Calculated properties

Compound & Space group & Case & experimental value & Method & Remark & Result \\
\hline
trigonal KTlAu2Te2 & #164 & neutral K_i, 24-atom cell, from the pure elements & - & SevenNet-0 (machine-learned potential) & - & formation energy -0.59 eV \\
orthorhombic Hf3Ti2NbCoSb2 & #38 & - & - & HSE12s & - & volume 18.9 Å³ per atom \\
triclinic MgZn5Ge3O12 & #1 & - & - & r²SCAN+D3(BJ)-ATM & doubtful: it includes the strain energy of another functional's geometry & energy of mixing from Zn2GeO4 and Mg2GeO4 in the R-3 structure -0.833 meV/atom \\
LiAgMoO4 & I-4 & (100) surface, 7.6 Å film & - & r²SCAN & - & surface energy 0.33 J/m² \\
trigonal ordered Sc0.5In0.5N & #156 & (11-20) surface, 7.1 Å film & - & HSE & - & mean distance to the nearest neighbour 2.054 Å; distance between the film's outermost nuclei 5.440 Å; shortest distance between two atoms 1.948 Å \\
rhombohedral Mo3Co3Al2 & #155 & (10-10) surface, 4.0 Å film & - & r²SCAN+rVV10 & - & density of states within about 0.2 eV of the Fermi level 1.098 states/eV per atom \\
trigonal Ru2Co3Ni5 & #156 & Ir_Co (site 2 of 3), 16.7% Ir & - & N12 & - & density of states within about 0.4 eV of the Fermi level 1.376 states/eV per atom; spin polarisation near the Fermi level -35.91 %; net spin moment of the cell 11.94 μB; largest spin moment on one atom 1.664 μB \\
triclinic Hf4Pt4Zn3Cd & #2 & - & - & PET-OMat-S (machine-learned potential) & - & formation energy -0.80 eV per atom \\
trigonal HgBi2 & #164 & (10-10) surface, 11.7 Å film & - & r²SCAN & - & density of states within about 0.2 eV of the Fermi level 0.489 states/eV per atom \\
MnNb2S6 & - & sheet & - & MS0 & - & work function 5.91 eV \\
tetragonal Sn3Ge2Si & #119 & (100) surface, 6.5 Å film, hydrogen-capped & - & r²SCAN+D3(BJ) & - & ionization energy 4.74 eV \\
orthorhombic CeAgSi2 & #63 & - & - & GGA-PBEsol & - & lattice constant a 4.128 Å; lattice constant b 17.52 Å; lattice constant c 4.130 Å; density 6.764 g/cm³; mean distance to the nearest neighbour 2.549 Å; shortest distance between two atoms 2.302 Å \\
rhombohedral Ta2Mn3Ge & #166 & - & - & LDA & - & density of states within about 0.4 eV of the Fermi level 1.068 states/eV per atom; spin polarisation near the Fermi level 40.51 %; largest spin moment on one atom 1.066 μB \\
monoclinic Sb3AsTe3 & #6 & - & - & PET-OMAD-S (machine-learned potential) & doubtful: it includes the strain energy of another functional's geometry & energy of mixing from Sb4Te3 and As4Te3 in the R-3m structure 4.194 meV/atom \\
rhombohedral CaMgSbI & #166 & freestanding sheet, 2 layers & - & rVV10 & - & hole mass (harmonic mean over directions) 0.310 m_e \\
triclinic Sr3In7Ga4 & #2 & neutral V_In (4-fold site), 28-atom cell & - & GGA-PBEsol & - & density of states within about 0.4 eV of the Fermi level 0.390 states/eV per atom \\
tetragonal ordered Ta1.5Nb1.5In & #107 & - & - & HSE & - & volume 18.7 Å³ per atom \\
orthorhombic AgBiSBr2 & #63 & neutral Bi_Ag, 30-atom cell, from the pure elements & - & r²SCAN & doubtful: it includes the strain energy of another functional's geometry & formation energy 1.69 eV \\
tetragonal BP & #136 & - & BP (phase not stated): formation enthalpy -27.6 kcal/mol (298 K, crystalline, fluorine bomb calorimetry) & r²SCAN-L & - & formation energy -0.31 eV per atom \\
monoclinic Ti3Ta3Si4 & #5 & In_Si (site 3 of 3), 1 in 12 & - & r²SCAN & - & density of states within about 0.4 eV of the Fermi level 0.373 states/eV per atom \\
trigonal InAl5N6 & #156 & neutral V_N (site 6 of 6), 48-atom cell & - & HSE & doubtful & calculated widest gap near the Fermi level 2.283 eV; net spin moment of the cell 0.500 μB; largest spin moment on one atom 0.067 μB \\
tetragonal Au8Sn & #139 & (001) surface, 8.2 Å film & - & r²SCAN & - & mean distance to the nearest neighbour 2.881 Å; distance between the film's outermost nuclei 6.734 Å; shortest distance between two atoms 2.842 Å \\
orthorhombic MoPt2Si3 & #26 & Cu_Pt (10-fold site), 1 in 8 & - & r²SCAN & - & density of states within about 0.4 eV of the Fermi level 0.242 states/eV per atom \\
orthorhombic MgZr3Pt2PdAl2 & #38 & (110) surface, 5.2 Å film & - & optPBE-vdW & - & density of states within about 0.2 eV of the Fermi level 0.850 states/eV per atom \\
tetragonal Ti3TaIn2 & #123 & (110) surface, 9.3 Å film & - & WC & - & work function 4.43 eV \\
orthorhombic Cs2LiBi & #63 & Te_Bi, 1 in 8 & - & r²SCAN+rVV10 & - & substitution energy -0.90 eV \\
KHgS & C2/m & (001) surface, 7.1 Å film & - & r²SCAN & - & ionization energy 3.22 eV \\
orthorhombic LaScPtNiZn4 & #38 & - & - & r²SCAN & - & density of states within about 0.4 eV of the Fermi level 0.485 states/eV per atom; energy of mixing from La2PtNiZn4 and Sc2PtNiZn4 in the Amm2 structure 46.30 meV/atom \\
CoNi7 & Fm-3m & Pt substituting for Ni (next to 12 Ni), 1 in 28 & - & r²SCAN & - & lattice constant a 7.008 Å; mean distance from the doped site to its 12 nearest neighbours 2.524 Å; change in volume per atom 1.701 % \\
In4BiSb3O8 & R-3m & - & - & r²SCAN & - & volume 16.2 Å³ per atom \\
trigonal Zr3RuZn2 & #164 & neutral Zn_Ru, 36-atom cell & - & r²SCAN & - & mean outward shift of the defect site's first shell of neighbours 0.026 Å; largest shift of a host atom 0.032 Å \\
WMo11 & Immm & neutral W-on-Mo antisite (site 2 of 5), 24-atom cell & - & r²SCAN & - & density of states within about 0.4 eV of the Fermi level 0.579 states/eV per atom \\